DFT results

crystal & symmetry & theory & remark & mixing energy relative to Hf$_{2}$TiRu and Hf$_{2}$TiOs in the P4/mmm structure [meV per atom] \\
\hline
Hf4Ti2OsRu & P4/mmm & SCAN & doubtful: it includes the strain energy of another functional's geometry & -2.837 \\